Computed values

GGA-PBEsol predicts that a (11-20)-oriented InNiO3 surface in #161 (7.8 Å film) has an ionization energy of 5.87 eV.